Simulation summary

Calculations on a neutral Ga antisite on the Sb site (Ga_Sb) in InGa3Sb4 [P-43m] (32-atom cell, from the pure elements) with DFT-PBE (remark: doubtful) yield a defect formation enthalpy ΔHf of 0.76 eV.

With rVV10, we obtain for a neutral Ta antisite on the Mo site (Ta_Mo) (site 1 of 2) in TaWMo2S8 [Pmm2] (24-atom cell, from the pure elements) a defect formation enthalpy ΔHf of -0.42 eV.

With DFT-PBEsol, we obtain for a neutral Cu vacancy (V_Cu) (5-fold site) in BaCu3Ga4 [P4/mmm] (32-atom cell, from the pure elements) (remark: doubtful: it includes the strain energy of another functional's geometry) a defect formation enthalpy ΔHf of 0.21 eV.

Calculations on a neutral interstitial H atom (H_i) in BaMn2Sb2 [I4/mmm] (25-atom cell, from the pure elements) with DFT-r2SCAN yield a defect formation enthalpy ΔHf of 0.70 eV.

Calculations on a neutral B vacancy (V_B) (site 2 of 2) in CoNiB2 [Amm2] (24-atom cell, from the pure elements) with MACE-MPA-0 (machine-learned potential) yield a defect formation enthalpy ΔHf of 0.41 eV.

With MACE-MPA-0 (machine-learned potential), we obtain for a neutral P vacancy (V_P) in CaNiZnP2 [I-4m2] (25-atom cell, from the pure elements) a defect formation enthalpy ΔHf of 0.33 eV.

Calculations on a neutral Si vacancy (site 2 of 2) in MgZnSi2N4 [Pc] (32-atom cell, from the pure elements) with SevenNet-l3i5 (machine-learned potential) yield a defect formation enthalpy ΔHf of 11.29 eV.

With PBE+D3, we obtain for a neutral As antisite on the Cd site (As_Cd) in SrCdZnAs2 [P3m1] (45-atom cell, from the pure elements) (remark: doubtful: it includes the strain energy of another functional's geometry) a defect formation enthalpy ΔHf of 1.54 eV.

With revPBE+D3(BJ), we obtain for a neutral native Cd interstitial (Cd_i) in MgCd2Zn3O6 [C2] (36-atom cell, from the pure elements) (remark: doubtful: it includes the strain energy of another functional's geometry) a defect formation enthalpy ΔHf of 2.33 eV.

Calculations on a neutral N vacancy (V_N) (next to 5 Mo and 1 Ru) in Mo2RuN3 [Cc] (36-atom cell, from the pure elements) with SevenNet-0 (machine-learned potential) yield a defect formation enthalpy ΔHf of 0.51 eV.

With PET-OMAD-S (machine-learned potential), we obtain for a neutral N vacancy (V_N) in Mg3ZnN [R-3m] (40-atom cell, from the pure elements) a defect formation enthalpy ΔHf of 1.30 eV.

Calculations on a neutral Te vacancy (site 1 of 4) in ZrMoTe4 [P21/m] (24-atom cell, from the pure elements) with rVV10 yield a defect formation enthalpy ΔHf of 2.97 eV.